Computed values

- tetragonal Nb$_{5}$MoSi$_{2}$ (P$\bar{4}$m2, tetragonal): PET-MAD-S 1.6 (machine-learned potential) ΔE$_{f}$ -0.42 eV atom⁻¹
- RbScF2Cl2 (P4/mmm): r2SCAN theoretical maximum gap around the Fermi energy 4.846 eV, theoretical electronic gap between occupied and empty levels 4.846 eV
- tetragonal Ru$_{2}$AlSi (P4/mmm, tetragonal), (110) slab, 4.1-Å-thick slab: PBEsol surface energy σ 2.54 J/m2
- hexagonal Zr$_{2}$V$_{3}$Ir (P6$_{3}$/mmc, hexagonal), neutral zirconium vacancy defect (Va$_\text{Zr}$), 36-atom supercell, elemental reference states: HSE06 (remark: doubtful: it includes the strain energy of another functional's geometry) ΔE$_{f}$ 5.52 eV
- orthorhombic BaRu$_{2}$Ge$_{2}$ (Fddd, orthorhombic), (100) slab, 11.0-Å-thick slab: r2SCAN theoretical E$_{g}$ 0.00 eV
- monoclinic YNi$_{3}$ (C2/m, monoclinic), tantalum substituting for yttrium (TaY) (16-fold site), 1 out of 9: r2SCAN density of states N(E) averaged over approximately E$_{F}$ ± 0.4 eV 0.832 states/eV per atom, spin polarization ratio near the Fermi energy -27.83 %, maximum atom-resolved spin moment 0.336 Bohr magnetons
- orthorhombic MgTa$_{2}$S$_{4}$ (Pnnm, orthorhombic): SOGGA shear modulus (VRH average) 63.59 GPa, Young's modulus (Voigt–Reuss–Hill average) 157.2 GPa, Poisson's ratio ν$_{H}$ in the Hill approximation 0.236, longitudinal sound velocity v$_{l}$ (polycrystalline) 5.114 km/s, v$_{t}$ (polycrystal) 3.006 km/s, Debye characteristic temperature from elastic data 383.2 K
- tetragonal TaMoO$_{4}$ (I4$_{1}$md, tetragonal): PET-OMat-S (machine-learned potential) (remark: doubtful: it relaxed to a cell whose proportions differ from the given one's by over 8%) elastic modulus C$_{44}$ 82.75 GPa, Poisson's ratio ν$_{H}$ in the Hill approximation 0.318, longitudinal sound velocity v$_{l}$ (polycrystalline) 6.446 km/s, v$_{t}$ (polycrystal) 3.329 km/s, Debye characteristic temperature from elastic data 478.9 K
- monoclinic HfZrTiSnS$_{8}$ (P2/m, monoclinic): r2SCAN+D3(BJ) median ħω of optical transitions 4.092 eV, energy of mixing ΔE$_{mix}$ (reference states: HfZrSn$_{2}$S$_{8}$ and HfZrTi$_{2}$S$_{8}$, both in space group P2/m) 5.116 meV atom⁻¹
- orthorhombic ordered In$_{0.25}$Al$_{0.75}$As$_{0.25}$Sb$_{0.75}$ (Amm2, orthorhombic), germanium substituting for aluminum (GeAl) (next to 1 As and 3 Sb), 1 out of 12: HSE06 theoretical maximum gap around the Fermi energy 0.659 eV, theoretical electronic gap between occupied and empty levels 0.000 eV
- Si5CGe4 (P1), Sb substituting for Ge (site 4 of 4), 1 in 12: rMS-RPBEl density of states N(E) averaged over approximately E$_{F}$ ± 0.4 eV 0.097 states/eV per atom
- PdAgSn$_{2}$, (11-20) film, thickness of about 10 Å, with substitution of the outermost Sn by Ga: r2SCAN density of states N(E) averaged over approximately E$_{F}$ ± 0.2 eV 0.453 states/eV per atom